Calculated properties

Q: What does DD-PBE0 on HSE06 geometries give for Ga-site Pb in wurtzite gallium nitride in P63mc (charge 0, spin 1/2, about C3v symmetry, nucleus: Ga with 4 N at 1.93 to 1.96 Å, 5.26 Å from the atom with the most spin, mean of 3 alike)?
A: The ⁶⁹Ga quadrupole coupling constant is 5.80 MHz and the Voronoi spin population of the atom is 0.003 electrons.

Task: estimate the DD-PBE0 on HSE06 geometries result for a pair made of the H interstitial and Ga-site Zn in beta-gallium oxide (charge +1, spin 1/2, on the Ga site with 4 O at a mean 1.84 Å, about C1 symmetry, nucleus: Ga with 6 O at 1.92 to 2.06 Å, 2.04 Å from the atom with the most spin) (remark: the sign means little, as η is near 1).
Answer: ⁶⁹Ga quadrupole coupling constant 11.7 MHz